{"formula": "amorphous In2O3", "case": "O atom (bonded to 4 In; to 3 In without the defect; 2.96 Å from the defect) at an O vacancy (charge +2; the missing O was bonded to 4 In; nearest metals In at 2.1 Å, In at 2.2 Å, In at 2.3 Å, In at 2.7 Å and In at 3.5 Å)", "xc": "r2SCAN meta-GGA", "remark": "not checked against measurements; a learned potential made the glass; the structure isn't a minimum in HSE06; includes a lasting rearrangement of the glass; without the cell's charged background, about 0.2 eV higher per unit of positive charge; with the core hole its sign may differ", "initial-state O 1s core-level binding energy shift relative to the O average in the defect-free film [eV]": 0.46, "O 1s binding energy shift in the initial-state approximation, relative to the same atom without the defect [eV]": 0.66}
{"formula": "slab model of the tetragonal Hf0.5Zr0.5O2 (001) surface (P42/nmc, free-standing, 6 cation layers)", "case": "indices based on a 3.6 × 3.6 × 5.2 Å unit cell, layered Hf/Zr ordering, 1 adsorbed NH3 per face, 26 Å² surface cell", "xc": "PBEsol on r2SCAN+rVV10 geometries", "remark": "not checked against measurements; the film left that phase as it relaxed, and what it became depends on the search; sensitive to the arrangement of H", "absolute vacuum-level difference between the two surfaces [eV]": 0.00}
{"formula": "gas-phase reaction TaF4(OH) → TaF3(OH) + F", "xc": "r2SCAN-D4//PBE0-D3(BJ)", "bond dissociation energy at 298 K (as an enthalpy) [kJ/mol]": 587.3}
{"formula": "BN (boron nitride)", "sg": "#216", "case": "Ta(B), q = +2", "xc": "PBEsol (partly with r2SCAN force constants) + T-matrix", "remark": "not checked against measurements; the defect's scattering is probably a little low; a weak resonance can come from the cell's size; from a small supercell, whose images affect the defect strongly", "ν_res for phonon scattering [THz]": 3.7}